First-principles data

hybrid DFT (HSE06) gives MgZrTeO6 [P312, no. 149] (+1% (11-20) biaxial strain) a lowest q = 0 optical phonon frequency ν_opt (minus sign if imaginary) of 64.90 1/cm.